Formula & Space group & Functional & Result \\
\hline
Ba₂Pd₇ & R-3m & r2SCAN & unscreened Drude plasma energy 2.57 eV; minimum Drude plasma frequency over polarization directions 2.27 eV; lowest volume plasmon energy E_p 8.49 eV; −ε_1/ε_2 at 633 nm 0.01; solar-weighted absorptance of an optically thick sample 45 %; fraction of daylight transmitted by a 10-nm-thick film 25 % \\
BaGdCo₂O₅ & P4/mmm & r²SCAN+U & unscreened Drude plasma energy 2.57 eV; minimum Drude plasma frequency over polarization directions 0.11 eV; lowest volume plasmon energy E_p 1.37 eV; extent of the optically clear region above the plasmon energy 0.02 eV; solar-weighted absorptance of an optically thick sample 76 %; fraction of daylight transmitted by a 10-nm-thick film 86 % \\
La2MgBi5 & Cmmm & r²SCAN+rVV10 & unscreened Drude plasma energy 4.64 eV; minimum Drude plasma frequency over polarization directions 3.94 eV; lowest volume plasmon energy E_p 14.18 eV; −ε_1/ε_2 at 633 nm 0.26; solar-weighted absorptance of an optically thick sample 34 %; fraction of daylight transmitted by a 10-nm-thick film 21 % \\
ordered Sr₀.₂₅Ca₀.₇₅Si & Pmm2 & r2SCAN & unscreened Drude plasma energy 2.47 eV; minimum Drude plasma frequency over polarization directions 1.61 eV; lowest volume plasmon energy E_p 12.72 eV; solar-weighted absorptance of an optically thick sample 63 %; fraction of daylight transmitted by a 10-nm-thick film 33 %; spectral width of the hyperbolic regime 0.00 eV \\
SrPdSn & P21/c & r2SCAN & unscreened Drude plasma energy 2.52 eV; minimum Drude plasma frequency over polarization directions 1.79 eV; lowest volume plasmon energy E_p 11.66 eV; −ε_1/ε_2 at 633 nm 0.27; solar-weighted absorptance of an optically thick sample 46 %; fraction of daylight transmitted by a 10-nm-thick film 34 % \\
MgCu₂Ga₃ & Immm & r2SCAN & unscreened Drude plasma energy 6.09 eV; minimum Drude plasma frequency over polarization directions 5.21 eV; lowest volume plasmon energy E_p 14.34 eV; −ε_1/ε_2 at 633 nm 0.90; solar-weighted absorptance of an optically thick sample 24 %; fraction of daylight transmitted by a 10-nm-thick film 15 % \\
CaPdZnSn₂ & I-4m2 & r2SCAN & unscreened Drude plasma energy 5.17 eV; minimum Drude plasma frequency over polarization directions 4.92 eV; lowest volume plasmon energy E_p 12.43 eV; solar-weighted absorptance of an optically thick sample 45 %; fraction of daylight transmitted by a 10-nm-thick film 30 %; spectral width of the hyperbolic regime 0.00 eV \\
La₂Rh₅InSi₂ & P4/mbm & r2SCAN & unscreened Drude plasma energy 3.55 eV; minimum Drude plasma frequency over polarization directions 2.15 eV; lowest volume plasmon energy E_p 12.58 eV; solar-weighted absorptance of an optically thick sample 48 %; fraction of daylight transmitted by a 10-nm-thick film 29 %; spectral width of the hyperbolic regime 0.00 eV \\
Heusler LiAg₂Sn & - & r2SCAN & unscreened Drude plasma energy 7.11 eV; lowest volume plasmon energy E_p 1.89 eV; extent of the optically clear region above the plasmon energy 0.00 eV; solar-weighted absorptance of an optically thick sample 32 %; fraction of daylight transmitted by a 10-nm-thick film 40 %; average interband contribution to Im(ε) in the 800–2500 nm range 11 \\
Hf₂IrSi₂ & Immm & r2SCAN & unscreened Drude plasma energy 3.90 eV; minimum Drude plasma frequency over polarization directions 3.01 eV; lowest volume plasmon energy E_p 20.54 eV; solar-weighted absorptance of an optically thick sample 46 %; fraction of daylight transmitted by a 10-nm-thick film 29 %; spectral width of the hyperbolic regime 0.00 eV \\
Sm₃Cu₄Ge₄ & Immm & r2SCAN & unscreened Drude plasma energy 3.13 eV; minimum Drude plasma frequency over polarization directions 2.50 eV; lowest volume plasmon energy E_p 15.38 eV; solar-weighted absorptance of an optically thick sample 51 %; fraction of daylight transmitted by a 10-nm-thick film 27 %; spectral width of the hyperbolic regime 0.00 eV \\
Bi₃O₅ & C2/m & r2SCAN & unscreened Drude plasma energy 2.30 eV; minimum Drude plasma frequency over polarization directions 0.25 eV; lowest volume plasmon energy E_p 1.36 eV; interband transition threshold 1.42 eV; extent of the optically clear region above the plasmon energy 0.05 eV; solar-weighted absorptance of an optically thick sample 76 % \\
ScHf2N2 & Immm & r2SCAN & unscreened Drude plasma energy 4.38 eV; minimum Drude plasma frequency over polarization directions 3.62 eV; lowest volume plasmon energy E_p 14.50 eV; solar-weighted absorptance of an optically thick sample 49 %; fraction of daylight transmitted by a 10-nm-thick film 36 %; spectral width of the hyperbolic regime 0.00 eV \\
Ba₂Au₃Sn₆ & P-62m & r2SCAN & unscreened Drude plasma energy 3.24 eV; minimum Drude plasma frequency over polarization directions 2.90 eV; lowest volume plasmon energy E_p 11.64 eV; −ε_1/ε_2 at 633 nm 0.13; solar-weighted absorptance of an optically thick sample 40 %; fraction of daylight transmitted by a 10-nm-thick film 21 % \\
YMgAu₂ & Fm-3m & r2SCAN & unscreened Drude plasma energy 6.67 eV; lowest volume plasmon energy E_p 11.82 eV; −ε_1/ε_2 at 633 nm 1.8; solar-weighted absorptance of an optically thick sample 26 %; fraction of daylight transmitted by a 10-nm-thick film 53 %; average interband contribution to Im(ε) in the 800–2500 nm range 25 \\
Ru5Ga4Ge & P4/mmm & r2SCAN & unscreened Drude plasma energy 6.86 eV; minimum Drude plasma frequency over polarization directions 6.21 eV; lowest volume plasmon energy E_p 19.73 eV; solar-weighted absorptance of an optically thick sample 38 %; fraction of daylight transmitted by a 10-nm-thick film 41 %; spectral width of the hyperbolic regime 0.00 eV \\
W₃Mo₄Cr & P4/mmm & r2SCAN & unscreened Drude plasma energy 6.36 eV; minimum Drude plasma frequency over polarization directions 5.95 eV; lowest volume plasmon energy E_p 15.63 eV; solar-weighted absorptance of an optically thick sample 36 %; fraction of daylight transmitted by a 10-nm-thick film 15 %; spectral width of the hyperbolic regime 0.00 eV \\
Rb4NaCd3F12 & Im-3m & r2SCAN & unscreened Drude plasma energy 1.10 eV; lowest volume plasmon energy E_p 0.84 eV; extent of the optically clear region above the plasmon energy 6.73 eV; solar-weighted absorptance of an optically thick sample 91 %; fraction of daylight transmitted by a 10-nm-thick film 93 %; average interband contribution to Im(ε) in the 800–2500 nm range 0.59 \\
HfV₄W & F-43m & r2SCAN & unscreened Drude plasma energy 2.99 eV; lowest volume plasmon energy E_p 20.63 eV; solar-weighted absorptance of an optically thick sample 38 %; fraction of daylight transmitted by a 10-nm-thick film 10 %; average interband contribution to Im(ε) in the 800–2500 nm range 41 \\
InGe₂SbTe₅ & P3m1 & r²SCAN+rVV10 & unscreened Drude plasma energy 1.62 eV; minimum Drude plasma frequency over polarization directions 1.52 eV; lowest volume plasmon energy E_p 15.94 eV; solar-weighted absorptance of an optically thick sample 43 %; fraction of daylight transmitted by a 10-nm-thick film 12 %; spectral width of the hyperbolic regime 0.00 eV \\
BaCu₂GaGe & P4/nmm & r2SCAN & unscreened Drude plasma energy 4.50 eV; minimum Drude plasma frequency over polarization directions 3.34 eV; lowest volume plasmon energy E_p 12.22 eV; −ε_1/ε_2 at 633 nm 0.70; solar-weighted absorptance of an optically thick sample 38 %; fraction of daylight transmitted by a 10-nm-thick film 43 % \\
CaMg₆Si₂ & P4/mmm & r2SCAN & unscreened Drude plasma energy 4.85 eV; minimum Drude plasma frequency over polarization directions 4.78 eV; lowest volume plasmon energy E_p 12.53 eV; −ε_1/ε_2 at 633 nm 0.27; solar-weighted absorptance of an optically thick sample 35 %; fraction of daylight transmitted by a 10-nm-thick film 16 % \\
YRh₂B & Cmcm & r2SCAN & unscreened Drude plasma energy 3.00 eV; minimum Drude plasma frequency over polarization directions 2.87 eV; lowest volume plasmon energy E_p 9.66 eV; solar-weighted absorptance of an optically thick sample 43 %; fraction of daylight transmitted by a 10-nm-thick film 22 %; spectral width of the hyperbolic regime 0.00 eV \\
ordered Hf₁.₅Zr₀.₅Pt & P4mm & r2SCAN & unscreened Drude plasma energy 5.00 eV; minimum Drude plasma frequency over polarization directions 4.51 eV; lowest volume plasmon energy E_p 12.91 eV; solar-weighted absorptance of an optically thick sample 40 %; fraction of daylight transmitted by a 10-nm-thick film 19 %; spectral width of the hyperbolic regime 0.00 eV \\